{"formula": "Ta5N6", "sg": "P63/mcm", "case": "interstitial C, C takes a site of N and pushes that atom out, under 1 bar each of CH4 and H2, if no compound forms", "xc": "r2SCAN+rVV10 on rescaled r2SCAN geometries", "remark": "not checked against measurements; the real crystal is probably full of vacancies, unlike this ideal one", "log10 of the solubility in C atoms per host atom (100 °C)": -58.0, "log10 of the solubility in C atoms per host atom (400 °C)": -30.0, "log10 of the solubility in C atoms per host atom (800 °C)": -16.8}